| Formula | Space group | Theory | Remark | Result |
|---|---|---|---|---|
| P2 Se1 Y4 | R$\bar{3}$m | r²SCAN+rVV10 | - | N(E$_F$) 0.38 per eV per atom |
| Mg2 Ru1 Zn1 | Imm2 | DFT-r2SCAN | metallic, and in good metals electrons carry most of the heat | electronic thermal conductivity from the Wiedemann–Franz law at 300 K 37 W m-1 K-1; ratio of bulk modulus to shear modulus 2.00; longitudinal sound velocity 5.10 km/s; transverse elastic wave velocity v$_t$ 2.80 km/s; Debye sound velocity v$_D$ 3.12 km/s; characteristic Debye temperature Θ 371 K; minimum lattice thermal conductivity 0.95 W m-1 K-1 |
| KRu2O8 | C2/m | DFT-r2SCAN | - | n(K 3p) per atom summed over filled states 6.0; K 3p-band center vs. E$_F$ (occupied states) -13.06 eV; n(Ru 4d) per atom summed over filled states 5.1; Ru 4d-band center vs. E$_F$ (occupied states) -7.35 eV; n(O 2p) per atom summed over filled states 4.6; O 2p-band center vs. E$_F$ (occupied states) -4.37 eV |
| Co1 Ni1 P2 S6 | C2 | r²SCAN+rVV10 | - | largest sphere-integrated spin magnetic moment 2.44 μ_B |
| perovskite NaMnF$_3$ | - | DFT-HSE06 | - | calculated bandgap energy 5.00 eV |
| O4 Ti1 V1 | Cmmm | r²SCAN+U | - | nearest-neighbour bond length d(V–O) 1.90 Å; nearest-neighbour bond length d(Ti–O) 1.95 Å |
| Bi1 Li2 Sb1 Te4 | P2/m | DFT-HSE06 | - | calculated bandgap energy 1.28 eV |
| Ag4 Au3 Zn1 | C2/m | DFT-r2SCAN | - | average QTAIM atomic volume of Ag 16.4 Å^3; average QTAIM atomic volume of Au 19.0 Å^3; average QTAIM atomic volume of Zn 13.2 Å^3 |
| Ga2 In2 Zn1 | R$\bar{3}$m | DFT-r2SCAN | - | unscreened plasma frequency 9.72 eV; √⟨v_F²⟩ 13.8 ×10⁵ m/s; ρλ 7.46 ×10⁻¹⁶ Ω m²; minimum unscreened plasma frequency 9.65 eV; largest principal value of ω$_p$ 9.86 eV; figure of merit ρλ along the optimal transport axis 7.17 ×10⁻¹⁶ Ω m² |
| Ag3 B1 S4 | Pmn2$_1$ | DFT-r2SCAN | - | unscreened plasma frequency 2.72 eV; √⟨v_F²⟩ 2.78 ×10⁵ m/s; ρλ 19.4 ×10⁻¹⁶ Ω m²; minimum unscreened plasma frequency 1.77 eV; largest principal value of ω$_p$ 3.95 eV; figure of merit ρλ along the optimal transport axis 9.59 ×10⁻¹⁶ Ω m² |
| Tl3NpSb2Se6 | C2/m | r²SCAN+rVV10 | - | average QTAIM atomic volume of Tl 30.5 Å^3; average QTAIM atomic volume of Np 22.3 Å^3; average QTAIM atomic volume of Sb 22.5 Å^3; average QTAIM atomic volume of Se 31.3 Å^3 |
| Zr2Au3 | I4/mmm | DFT-r2SCAN | - | reflectance at a wavelength of 450 nm 44 %; reflectance at a wavelength of 550 nm 44 %; reflectance at a wavelength of 633 nm 49 %; reflectance at a wavelength of 650 nm 49 % |
| Y3Co4 | Immm | DFT-r2SCAN | - | log-log slope of magnetic moment versus volume 1.08; incompressibility K 84.5 GPa |
| La3Al4Sn2 | P-62m | DFT-r2SCAN | - | enthalpy of formation -0.58 eV atom⁻¹ |
| C$_{12}$H$_9$ClN$_2$S | P$\bar{1}$ | r²SCAN+rVV10 shifted to the HSE06 gap | - | direct-transition absorption onset at α = 1 × 10⁴ cm⁻¹ 3.81 eV; calculated optical absorption onset relative to E$_g$ 0.08 eV; direct-transition absorption onset at α = 10 × 10⁴ cm⁻¹ 3.90 eV; α at 589 nm (direct transitions only) 0.00 per μm; ideal solar cell efficiency for a 0.5 μm thick absorber with direct absorption only 0.2 % |
| Sc2PtGe2 | C2/m | DFT-r2SCAN | - | ρλ figure of merit along the worst transport axis 26.8 ×10⁻¹⁶ Ω m²; transport spin polarisation 13 % |
| TiPd5Au2 | I4/mmm | DFT-r2SCAN | - | atomic volume 15.5 Å^3/atom |
| Fe1 Ir2 Ru1 | P4/mmm | DFT-r2SCAN | - | ε′(633 nm) -14; ε″(633 nm) 43 |
| NiIrSn4 | P4/mmm | DFT-r2SCAN | - | ρλ figure of merit along the worst transport axis 21.9 ×10⁻¹⁶ Ω m² |
| Pt11 Sn12 Sr6 | Ibam | DFT-r2SCAN | - | Sr-4d N(E$_F$) per eV per Sr atom 0.39; Pt-5d N(E$_F$) per eV per Pt atom 0.23; Sn-5s N(E$_F$) per eV per Sn atom 0.049; Sn-5p N(E$_F$) per eV per Sn atom 0.44 |
| Cl6 Cr1 Rb1 Sb1 | C2 | r²SCAN+U+rVV10 | - | distance to the convex hull 91 meV/atom; theoretical density 2.83 g/cm^3; DFT+SOC formation energy -1.374 eV atom⁻¹ |
| TiRh | Cmcm | DFT-r2SCAN | - | Ti-3d N(E$_F$) per eV per Ti atom 0.59; Rh-4d N(E$_F$) per eV per Rh atom 0.26 |
| F5 O2 Pb2 V1 | P$\bar{1}$ | DFT-r2SCAN | - | n(O 2p) per atom summed over filled states 4.6; barycentre of the filled part of the O 2p band referenced to the valence band edge E$_v$ -2.28 eV; n(F 2p) per atom summed over filled states 5.6; barycentre of the filled part of the F 2p band referenced to the valence band edge E$_v$ -3.27 eV |
| Ag4 Br6 Sn1 | Cm | r²SCAN+rVV10 | - | n(Ag 4d) per atom summed over filled states 9.9; barycentre of the filled part of the Ag 4d band referenced to the valence band edge E$_v$ -3.17 eV; n(Sn 5s) per atom summed over filled states 1.9; barycentre of the filled part of the Sn 5s band referenced to the valence band edge E$_v$ -6.04 eV; n(Sn 5p) per atom summed over filled states 1.5; n(Br 4p) per atom summed over filled states 5.5 |